Calculations on La<sub>4</sub>Zn<sub>2</sub>In in No. 166 with r²SCAN yield a compression modulus of 38 GPa. Calculations on Si<sub>3</sub>GeC<sub>2</sub> in No. 36 (ε_[100] = +0.5%, uniaxial) with r²SCAN yield a directionally averaged hole effective mass (harmonic mean) of 0.595 m0, a total energy per atom referenced to zero strain of 0.328 meV atom⁻¹ and a uniaxial normal stress (compression negative) of 1.645 GPa. Calculations on Bi<sub>2</sub>O<sub>2</sub>S in No. 58 (+1% equibiaxial strain in (100)) with rSCAN yield a theoretical E<sub>gap</sub> of 1.28 eV. Calculations on In<sub>2</sub>S<sub>3</sub> in No. 167 with LDA (remark: doubtful: the gap is so narrow that the bands may be inverted) yield a directionally averaged hole effective mass (harmonic mean) of 0.658 m0.